Relaxed structures from a DFT study of a regular Si-O bond near the interface of SiO2 on GaN(1-100)

They can include metastable forms and reference structures, such as a clean host or a free molecule. Learned potentials proposed many of the starting structures, and made any amorphous part.

A reaction's end (Ga80H5N80O70Si35, net moment 1 μB), relaxed in HSE06:
270
Lattice="12.7344 0 0 0 10.3688 0 -0.7418 0.9081 25.2844" pbc="T T T"
N 10.902 4.705 0.394
Ga 10.91 2.729 0.584
N 4.582 4.84 0.625
Ga 10.938 7.936 0.648
Ga 1.399 8.047 0.604
N 10.855 9.891 0.633
N 1.468 10.039 0.595
Ga 1.409 2.797 0.685
N 7.722 4.615 0.69
N 1.403 4.749 0.663
Ga 7.742 8.02 0.693
Ga 4.598 2.882 0.802
Ga 4.556 8.06 0.803
N 4.626 10.016 0.822
Ga 7.737 2.7 0.935
N 7.7 9.99 0.897
Ga 12.523 0.24 1.493
Ga 9.348 5.365 1.538
Ga 12.49 5.425 1.464
N 12.514 2.19 1.563
Ga 2.973 5.481 1.593
N 9.348 7.313 1.615
N 12.555 7.378 1.577
Ga 9.351 0.214 1.716
Ga 2.991 0.284 1.69
N 2.987 2.235 1.678
N 9.41 2.159 1.713
Ga 6.177 5.428 1.652
N 2.925 7.424 1.665
N 6.164 7.371 1.679
Ga 6.151 0.27 1.833
N 6.119 2.209 1.826
N 12.508 4.786 3.338
Ga 12.513 2.823 3.408
N 2.976 4.81 3.427
N 9.353 4.774 3.406
Ga 12.535 8.006 3.418
N 12.531 9.971 3.365
Ga 9.376 2.821 3.513
Ga 2.971 2.854 3.5
N 6.158 4.801 3.487
Ga 2.945 8.024 3.498
Ga 6.162 7.999 3.519
Ga 9.354 7.97 3.457
N 9.355 9.929 3.514
N 2.97 9.982 3.494
Ga 6.153 2.852 3.603
N 6.152 9.949 3.603
Ga 1.355 5.427 4.332
Ga 10.95 5.417 4.337
Ga 1.355 0.248 4.365
Ga 7.774 0.226 4.447
Ga 10.966 0.221 4.373
N 1.359 2.204 4.37
N 7.78 2.186 4.439
N 10.965 2.179 4.401
Ga 4.551 5.441 4.396
Ga 7.774 5.42 4.383
N 1.359 7.379 4.404
N 4.544 7.387 4.417
N 7.768 7.365 4.411
N 10.959 7.367 4.377
Ga 4.543 0.246 4.455
N 4.541 2.201 4.451
Ga 1.365 2.832 6.21
Ga 10.944 2.827 6.228
N 1.366 4.788 6.184
N 4.561 4.793 6.233
N 7.764 4.783 6.225
N 10.939 4.783 6.19
Ga 1.371 8.014 6.242
Ga 7.761 8.007 6.249
Ga 10.956 8.006 6.222
N 1.37 9.971 6.207
N 10.952 9.96 6.216
Ga 4.554 2.839 6.268
Ga 7.769 2.829 6.263
Ga 4.548 8.015 6.26
N 4.548 9.966 6.272
N 7.761 9.959 6.271
N 2.952 2.191 7.141
N 12.522 2.188 7.149
Ga 2.952 5.429 7.13
Ga 6.166 5.425 7.142
Ga 9.36 5.417 7.141
Ga 12.52 5.423 7.136
Ga -0.204 10.602 7.147
Ga 9.365 10.603 7.149
N 6.165 2.193 7.161
N 9.359 2.19 7.177
N -0.202 7.375 7.193
N 2.954 7.382 7.195
N 6.153 7.376 7.161
N 9.367 7.37 7.151
Ga 2.948 10.605 7.158
Ga 6.153 10.605 7.158
Ga -0.22 2.832 8.971
Ga 2.961 2.832 8.96
Ga 6.166 2.839 8.985
Ga 9.344 2.831 9.011
N -0.22 4.789 8.985
N 2.954 4.79 8.967
N 6.171 4.792 8.988
N 9.355 4.782 8.992
Ga -0.181 8.012 9.04
Ga 2.955 8.02 9.048
Ga 6.142 8.014 8.995
Ga 9.371 8.014 8.976
N -0.205 9.961 8.986
N 2.955 9.967 8.994
N 6.148 9.965 8.988
N 9.352 9.969 8.989
N 1.37 2.172 9.861
N 4.568 2.184 9.867
N 10.935 2.198 9.938
Ga 4.556 5.44 9.863
Ga 7.769 5.404 9.918
Ga 10.933 5.409 9.934
Ga 1.371 5.451 9.897
N 7.768 7.359 9.865
Ga 1.376 10.576 9.931
Ga 4.55 10.593 9.901
Ga 7.739 10.624 9.869
Ga 10.948 10.609 9.891
N 7.742 2.211 9.953
N 4.552 7.391 9.978
N 10.952 7.364 9.955
N 1.394 7.396 10.077
Ga 1.38 2.867 11.63
Ga 7.76 8.04 11.633
Ga 4.555 2.85 11.658
N 1.359 4.832 11.716
N 4.56 4.807 11.673
N 4.531 9.966 11.733
N 7.724 9.983 11.687
N 10.949 9.957 11.72
Ga 7.711 2.837 11.803
Ga 10.945 2.846 11.763
N 7.787 4.783 11.795
N 10.907 4.797 11.801
Ga 4.563 8.028 11.833
Ga 10.957 8.017 11.755
N 1.374 9.931 11.774
Ga 1.429 8.006 11.992
N 2.954 2.233 12.526
N -0.164 2.149 12.622
N 9.339 2.154 12.641
Ga 2.984 5.419 12.646
Ga 6.14 5.386 12.632
N 6.247 7.344 12.619
Ga 9.33 10.596 12.572
N 6.096 2.155 12.738
Ga -0.21 5.351 12.736
N 9.329 7.423 12.673
Ga -0.21 10.55 12.685
Ga 2.959 10.622 12.716
Ga 6.126 10.561 12.663
Ga 9.341 5.424 12.784
N -0.268 7.312 12.946
N 3.106 7.376 13.129
H 9.37 2.42 13.625
Si 0.045 2.771 14.243
Si 2.901 2.873 14.161
O 5.988 4.445 14.18
O 2.884 4.458 14.155
Si 9.14 8.196 14.217
O 6.117 9.554 14.196
O 9.261 9.768 14.191
H 2.874 10.299 14.203
Si 5.759 2.876 14.328
O -0.195 4.349 14.26
Si 6.343 7.979 14.253
O -0.325 9.612 14.294
Si 12.204 8.065 14.51
O 9.481 5.081 14.597
O 1.513 2.314 14.787
O 4.284 2.376 14.827
Si 3.63 7.492 14.887
O 7.805 7.625 14.914
O 5.207 7.092 14.972
O 11.654 1.948 15.064
O 10.533 7.722 15.064
O 6.7 2.261 15.455
O 3.689 8.928 15.687
H 10.417 7.088 15.822
O 0.076 7.363 15.811
O 2.833 6.474 15.855
Si 9.397 4.732 16.155
Si 11.383 2.314 16.604
O 10.409 3.577 16.625
O 7.946 4.234 16.614
Si 7.28 2.789 16.855
O 9.795 6.024 17.099
O 8.258 1.563 17.153
O 0.047 2.73 17.272
Si 3.933 9.175 17.284
O 10.775 1.057 17.405
Si 0.146 7.628 17.431
Si 2.814 6.43 17.483
O 0.481 9.197 17.548
O 2.857 10.326 17.669
O 1.272 6.606 17.956
O 3.656 7.723 17.965
O 5.328 9.623 17.993
O 6.297 3.024 18.091
Si 9.364 1.119 18.197
O 3.443 5.109 18.154
O 11.523 7.381 18.253
Si 1.5 10.021 18.488
Si 10.157 6.595 18.613
Si 0.457 2.522 18.817
O 9.015 10.055 18.769
O 0.853 0.987 19.067
O 1.662 3.493 19.107
O 8.943 7.544 19.067
O 9.435 2.262 19.336
Si 3.12 4.049 19.347
O 4.161 2.83 19.405
Si 5.746 2.584 19.535
Si 5.651 9.865 19.591
O 1.868 9.018 19.67
O 6.065 1.038 19.809
O 11.975 2.949 19.764
Si 8.567 8.926 19.813
O 10.414 5.609 19.88
O 6.959 8.999 20.041
Si 10.621 2.409 20.433
O 4.331 9.592 20.507
O 6.401 3.42 20.758
O 3.125 4.716 20.803
Si 2.942 8.8 20.841
O 10.91 0.922 20.946
O 3.351 7.264 20.92
O 8.169 5.337 21.126
O 5.487 5.821 21.22
O 9.463 9.098 21.161
Si 9.767 5.101 21.305
O 10.119 3.529 21.471
Si 6.702 4.796 21.546
Si 3.893 5.907 21.536
O 12.079 9.002 21.765
Si 10.733 9.92 21.782
O 2.075 9.181 22.133
O 10.348 5.802 22.672
Si 0.598 9.308 22.79
O 3.489 5.805 23.105
O 0.318 10.889 23.113
O 6.731 4.687 23.161
O 10.516 10.429 23.287
O 2.632 0.902 23.843
O 8.21 11.048 23.819
O 8.28 6.613 23.932
O 5.428 11.081 23.883
Si 9.884 6.475 24.093
O 5.637 6.813 24.114
O 0.569 8.443 24.144
Si 9.743 1.035 24.281
Si 1.101 1.298 24.265
Si 6.912 5.862 24.252
O 10.091 2.597 24.353
O 0.79 2.859 24.362
Si 4.049 6.626 24.372
O 10.447 7.932 24.36
Si 6.861 1.174 24.543
Si 4.033 1.308 24.502
O 4.078 2.901 24.542
O 3.494 8.105 24.516
H 7.036 8.733 24.462
O 6.952 2.745 24.655
H 0.695 5.992 24.983
